Calculated properties

With PBE+U, we obtain for Sr2ZrTiO6 [P4/mbm] (remark: doubtful: it includes the strain energy of another functional's geometry) an energy relative to the I4/m order of 6.596 meV/atom.